Computed values

According to r2SCAN+SOC, the (101) surface of VPt3Zn2 [P4/mmm] (10.7 Å film) has a work function of 4.82 eV.
According to HSE06, a thin (010)-oriented layer of Nb3Pd (≈9-Å-thick layer, film plane {110} in the underlying cubic frame, outermost Nb exchanged for Cr) (remark: doubtful: the run may have ended in a false, metastable or unconverged electronic or spin state) has a work function of 3.75 eV.
According to HISS, the (001) surface plane of cubic BaNiSb [P213] (film 13.6 angstroms in thickness) has a work function of 3.29 eV.
According to PBEsol, the (010) surface plane of orthorhombic RuIrO4 [Cmmm] (film 6.3 angstroms in thickness) has a work function of 5.89 eV.
According to PBEsol, the (110) surface plane of tetragonal IrCo4Al5 [P4/mmm] (film 8.1 angstroms in thickness) has a work function of 5.01 eV.
According to r²SCAN, the (110) surface plane of tetragonal FeNiZn2 [P4/mmm] (film 5.5 angstroms in thickness) has a work function of 4.46 eV.
According to TM, a thin (100)-oriented layer of CrRh8 (thickness ≈ 8 Å, indexed as {110} in the underlying cubic cell) has a work function of 4.49 eV.
According to r²SCAN, the (11-20) surface plane of ReB2-type ruthenium diboride (film 8.7 angstroms in thickness) has a work function of 5.18 eV.
According to HSE06, the (100) surface plane of tetragonal ScHfTi2Sb2 [I4mm] (film 9.9 angstroms in thickness) has a work function of 3.79 eV.
At the HSE06 level, the (010) surface plane of orthorhombic Nb2IrPdSi2 [Pmc21] (film 14.6 angstroms in thickness) shows a work function of 4.48 eV.
According to r2SCAN+SOC, the (11-20) surface plane of hexagonal ScAuIn [P-6m2] (film 11.6 angstroms in thickness) has a work function of 4.26 eV.
At the HSE06 level, the (010) surface plane of monoclinic Ca3YZr2N6 [C2/m] (film 10.0 angstroms in thickness) shows a work function of 4.07 eV.
At the HSE06 level, the (10-10) surface plane of hexagonal LaPdIn [P-62m] (film 6.6 angstroms in thickness) shows a work function of 2.58 eV.
According to r²SCAN, a (001) film of MoCoNi2 (about 8 Å thick ({0001} on the underlying hexagonal axes), with Ag for the outermost Co) has a work function of 4.78 eV.
According to SG4, the (10-10) surface plane of hexagonal CoNiAs [P-62m] (film 5.2 angstroms in thickness) has a work function of 4.69 eV.
At the LDA level, the (100) surface of NbMoN [P4/nmm] (10.8 Å film) shows a work function of 4.07 eV.